FePd (Pm-3m) was studied in GGA-PBEsol (remark: not the ground state), where its volume equals 13.5 Å³/atom.
Within GGA-PBE, S2 Te1 Zn3 (I$\bar{4}$m2, #119) (-3% biaxial strain in the (001) plane) is found to have a volume of 22.4 Å³/atom.
Within PET-OMat-S (machine-learned potential), cubic lithium bismuthide (-0.75% uniaxial strain along [111]) is found to have a volume of 18.9 Å³/atom.
O8 Ru1 V3 (Cmmm, #65) (-0.5% uniaxial strain along [001]) was studied in GGA-PBE (remark: doubtful), where its lattice constant a equals 6.536 Å, its lattice constant b equals 6.585 Å, its lattice constant c equals 5.615 Å, its density equals 5.248 g/cm³, its mean distance to the nearest neighbour equals 1.921 Å and its shortest distance from O to its first shell of neighbours equals 1.911 Å.